Calculated properties

| Compound | Space group | Case | Functional | Remark | Result |
|---|---|---|---|---|---|
| tetragonal Ag₂BeSnSe₄ | I-42m, no. 121 | free carriers (electrons) | r2SCAN with spin–orbit coupling | The undoped crystal's own electrons and holes change the coefficient by 10 μV/K or more up to 10¹⁹ per cm³ at 600 K and up to 10¹⁹ at 900 K, and the second set's often at heavier doping and lower temperature too. Those values hang on the gap, and on giving electrons and holes the same relaxation time. r2SCAN usually makes a gap too narrow. HSE06 gives these bands a gap of 0.64 eV | thermoelectric power (TEP) at 900 K with doping of 1e+18 per cubic centimetre -103 μV K⁻¹; thermoelectric power (TEP) at 900 K with doping of 1e+19 per cubic centimetre -135 μV K⁻¹; thermoelectric power (TEP) at 900 K with doping of 1e+20 per cubic centimetre -155 μV K⁻¹ |
| tetragonal Mg₃AsN | P4/mbm, no. 127 | p-type transport | r2SCAN with spin–orbit coupling | - | thermoelectric power (TEP) at 300 K with doping of 1e+18 per cubic centimetre 446 μV K⁻¹; thermoelectric power (TEP) at 300 K with doping of 1e+19 per cubic centimetre 258 μV K⁻¹; thermoelectric power (TEP) at 300 K with doping of 1e+20 per cubic centimetre 107 μV K⁻¹; thermoelectric power (TEP) at 300 K with doping of 1e+21 per cubic centimetre 42 μV K⁻¹ |
| rhombohedral Sr₆YRh(BO₃)₆ | R-3, no. 148 | p-type transport | r2SCAN with spin–orbit coupling | The holes are so heavy that they may hop rather than move in bands, which the calculation assumes | thermoelectric power (TEP) at 600 K with doping of 1e+18 per cubic centimetre 760 μV K⁻¹; thermoelectric power (TEP) at 600 K with doping of 1e+19 per cubic centimetre 561 μV K⁻¹; thermoelectric power (TEP) at 600 K with doping of 1e+20 per cubic centimetre 362 μV K⁻¹; thermoelectric power (TEP) at 600 K with doping of 1e+21 per cubic centimetre 155 μV K⁻¹ |
| Na3Ca3AlP4 | P63mc | at 300 K | r²SCAN | - | intragranular κ_lat along the a axis (grain size 100 nm) 1.4 W m-1 K-1; lattice thermal conductivity along the b axis within a single 100 nm grain 1.4 W m-1 K-1; intragrain lattice thermal conductivity along c for a grain size of 100 nm 1.5 W m-1 K-1 |
| MgMnSiO5 | P-1 | - | r2SCAN+U | - | rms atomic displacement of magnesium per Cartesian direction at 0 K 0.061 Å; rms atomic displacement of manganese per Cartesian direction at 0 K 0.034 Å; rms atomic displacement of silicon per Cartesian direction at 0 K 0.039 Å; rms atomic displacement of oxygen per Cartesian direction at 0 K 0.053 Å |
| Sr2ZnSi2O7 | P-421m | electrons | HSE06 with spin–orbit coupling | - | thermoelectric power (TEP) at 600 K with doping of 1e+18 per cubic centimetre -478 μV K⁻¹; thermoelectric power (TEP) at 600 K with doping of 1e+19 per cubic centimetre -283 μV K⁻¹; thermoelectric power (TEP) at 600 K with doping of 1e+20 per cubic centimetre -114 μV K⁻¹ |
| monoclinic Cu₂NiSiO₅ | C2/m, no. 12 | at 600 K | r2SCAN+U | - | lattice thermal conductivity κL 2.6 W m-1 K-1; isotopically pure κph 2.6 W m-1 K-1; phonon thermal conductivity for a grain size of 100 nm 2.1 W m-1 K-1; lattice contribution to the thermal diffusivity 0.77 mm²/s; constant-volume heat capacity 3.34 MJ/(m³ K); heat-capacity-weighted anharmonic phonon linewidth as a percentage of frequency 5.9 |
| trigonal GeSi₃O₈ | P3₂21, no. 154 | - | r²SCAN | - | frequency of the strongest IR mode 1001 1/cm; infrared intensity IIR of the strongest IR-active phonon 1800 km/mol; total intensity of the IR-active modes 9289 km/mol; maximum polar-mode LO frequency ωLO 1202 1/cm |
| tetragonal Ca₂FeAsO₆ | P4mm, no. 99 | - | r2SCAN+U | has imaginary modes; without LO-TO splitting | maximum zone-center phonon frequency (no LO-TO splitting) 815 1/cm |
| cubic Cd₃BeSe₄ | P-43m, no. 215 | free carriers (electrons) | r2SCAN with spin–orbit coupling | - | thermoelectric power (TEP) at 600 K with doping of 1e+18 per cubic centimetre -337 μV K⁻¹; thermoelectric power (TEP) at 600 K with doping of 1e+19 per cubic centimetre -156 μV K⁻¹; thermoelectric power (TEP) at 600 K with doping of 1e+20 per cubic centimetre -48 μV K⁻¹ |
| monoclinic Sr₇Ru₄O₁₉ | C2/m, no. 12 | - | r²SCAN | - | net magnetization 0.00 μ_B/atom |
| tetragonal Ag₂ScInS₄ | I-4, no. 82 | at 300 K | r²SCAN | - | intragranular κ_lat along the a axis (grain size 100 nm) 0.50 W m-1 K-1; lattice thermal conductivity along the b axis within a single 100 nm grain 0.50 W m-1 K-1; intragrain lattice thermal conductivity along c for a grain size of 100 nm 0.45 W m-1 K-1 |
| PdIn6Ga2O8 | Fm-3m | - | r²SCAN | - | rms atomic displacement of palladium per Cartesian direction at 298 K 0.060 Å; rms atomic displacement of indium per Cartesian direction at 298 K 0.076 Å; rms atomic displacement of gallium per Cartesian direction at 298 K 0.069 Å; rms atomic displacement of oxygen per Cartesian direction at 298 K 0.079 Å |
| rhombohedral IrTe₆Cl₃ | R-3c, no. 167 | at 300 K | r2SCAN+rVV10 | - | ω at 50% κph accumulation 29 1/cm; ω at 90% κph accumulation 86 1/cm |
| hexagonal W₃Te₄Se₂ | P-6m2, no. 187 | - | r2SCAN+rVV10 | - | formation enthalpy -0.22 eV atom⁻¹ |
| hexagonal Ba₃Sc₂TeO₉ | P6₃mc, no. 186 | - | r²SCAN | without LO-TO splitting | maximum zone-center phonon frequency (no LO-TO splitting) 801 1/cm |
| tetragonal TaO(AsO₄) | P4/n, no. 85 | at 300 K | r²SCAN | - | ω at 50% κph accumulation 67 1/cm; ω at 90% κph accumulation 246 1/cm |
| monoclinic Ba₃PdAl₁₀O₂₀ | C2/m, no. 12 | - | r²SCAN | - | calculated electronic band gap 2.54 eV |
| triclinic SnS | P-1, no. 2 | p-type transport | HSE06 with spin–orbit coupling | - | thermoelectric power (TEP) at 300 K with doping of 1e+18 per cubic centimetre 414 μV K⁻¹; thermoelectric power (TEP) at 300 K with doping of 1e+19 per cubic centimetre 227 μV K⁻¹; thermoelectric power (TEP) at 300 K with doping of 1e+20 per cubic centimetre 93 μV K⁻¹; thermoelectric power (TEP) at 300 K with doping of 1e+21 per cubic centimetre 21 μV K⁻¹ |
| rhombohedral MnGe₂Se₄ | R-3m, no. 166 | at 300 K | r2SCAN+rVV10 | - | median mean free path of heat carriers 15 nm; median vg (heat carriers) 1.8 km/s; thermal-conductivity-weighted median phonon lifetime 7.5 ps |
| orthorhombic CsLaZnTe₃ | Cmcm, no. 63 | - | r2SCAN+rVV10 and r2SCAN | - | hole–LO-phonon Fröhlich coupling αh 2.06; Eb (hole polaron) 35 meV; hole-polaron mass m_pol 0.99 mₑ; mean polar LO phonon energy 17 meV |
| orthorhombic FeAlTiO₅ | Cmc2₁, no. 36 | at 600 K | r2SCAN+U | - | κ_lat (a axis) 5.2 W m-1 K-1; κ_lat (b axis) 4.9 W m-1 K-1; κL along c 5.8 W m-1 K-1 |
| Ga4GeSb2Te | I-42m | at 600 K | r2SCAN+rVV10 | - | κ_lat (a axis) 6.2 W m-1 K-1; κ_lat (b axis) 6.2 W m-1 K-1; κL along c 5.6 W m-1 K-1 |
| Hf2ZrPt4Sb4 | I-42m | - | r²SCAN | signs depend on the cell's orientation | SHG tensor component d14 -166 pm/V |